CdHgS2 (space group P-4m2), (100) surface, 14.5 Å film | r2SCAN | surface energy: 0.4 J/m²
CoCu2Al4 (space group C2/m, monoclinic), (100) surface, 12.5 Å film | r2SCAN | surface energy: 1.2 J/m²
Hg4Po3Te (space group Pm-3m, cubic) | PET-MAD-S 1.6 (machine-learned potential) | formation energy: 0.0 eV per atom
MnAu7In2Sb2 (space group I4/mmm, tetragonal), neutral point defect Sb(In), 24-atom cell, from the pure elements | TM (remark: not the ground state; doubtful: it includes the strain energy of another functional's geometry) | formation energy: 0.1 eV
MgTeMoO6 (space group P21212) | EV93 | calculated band gap: 3.1 eV
Mo3GaSe3 (space group P63/m, hexagonal), point defect Zn(Ga), 1 in 4 | HSE06 (remark: doubtful: it includes the strain energy of another functional's geometry) | substitution energy: 0.8 eV
TaVCo (space group P4/nbm) | HSE06 | volume: 14 Å³ per atom
alpha-B, point defect Sn(B) (6-fold site), 1 in 48 | PET-OMAD-S (machine-learned potential) | substitution energy: 6.1 eV
ScMnGe (space group P31m, trigonal), neutral point defect C(i), 27-atom cell | HSE12s | density of states within about 0.4 eV of the Fermi level: 0.352 states/eV per atom | spin polarisation near the Fermi level: -63.49 % | net spin moment of the cell: 35.45 μB | largest spin moment on one atom: 4.285 μB
HfS3 (space group P21/m, monoclinic), point defect Ga(S) (site 2 of 3), 1 in 24 | HSE06+D3(BJ) | calculated widest gap near the Fermi level: 0.655 eV | calculated gap between filled and empty levels: 0.000 eV; vs experiment: undoped HfS3 (ZrSe3 type, P21/m): optical gap = 2.8 eV (optical absorption)
Sr2TeBr2 (space group R-3m, rhombohedral) | r²SCAN+D3(BJ) | lattice constant a: 4.637 Å | lattice constant c: 29.78 Å
V7Sn (space group I4/mmm, tetragonal) | vdW-DF3-opt1 | density of states within about 0.2 eV of the Fermi level: 1.330 states/eV per atom
V5Se8 (space group C2/m, monoclinic), neutral point defect Se(V) (site 2 of 3), 26-atom cell | PBEsol+DMFT | largest lasting moment of a d shell in the paramagnet: 1.855 μB | largest instantaneous moment of a d shell: 2.385 μB
Au4Si, film, in (110) orientation,, about 8 Å thick | HSE06 (remark: doubtful: this k-mesh is coarse for a metal) | work function: 4.4 eV
TaPt2Se3Te3 (space group Cm, monoclinic) | PBEsol | lowest optical phonon at the zone centre (negative if imaginary): 50.37 cm⁻¹
YAgSSe (space group P21, monoclinic) | optPBE-vdW | lowest optical phonon at the zone centre (negative if imaginary): 34.03 cm⁻¹